| Formula | Case | Theory | Remark | O 1s core ionization energy (relative to the vacuum level of the surface with no adsorbate, calibrated using one experimental peak) [eV] | E<sub>B</sub>(O 1s) − E<sub>B</sub>(substrate O 1s) [eV] |
|---|---|---|---|---|---|
| α-cristobalite SiO<sub>2</sub>(101) surface with 4.9 single silanol groups per nm² | surface O atom (bonded to Si, and to Mo of the adsorbate; 0.4 Å below the adsorbate-free surface's top heavy atom) beside the adsorbed product of the step O-H* + Mo(NMe2)4 → O-Mo(NMe2)3* + HNMe2, θ = 0.61 nm⁻² | HSE06 ΔSCF on r2SCAN+rVV10 geometries | its lab check passed, but had no case like this; the product may have lower forms | 536.42 | -1.53 |
| hydroxylated monoclinic HfO2(001), with 7.6 bridging OH per nm² | surface O atom (bonded to H and 2 Hf; accepting an H bond from O, donating an H bond to O; 0.2 Å below the adsorbate-free surface's top heavy atom) beside reacted hexafluoroacetylacetone (enol) (split into C5HF6O2 (on Hf) and H (on O)), coverage 0.95 per nm² | HSE06 ΔSCF on r2SCAN+rVV10 geometries | its lab check passed, but had no case like this; other products may be lower | 536.56 | 1.25 |